DFT results

VPd2NiGe2 (space group P-4m2), (001) surface, 6.6 Å film by HSE06 hybrid DFT -> magnetic moment per atom 0.46 μB per atom
CrIr5 (space group Cmmm), (010) surface, 17.0 Å film by r2SCAN meta-GGA -> magnetic moment per atom 0.21 μB per atom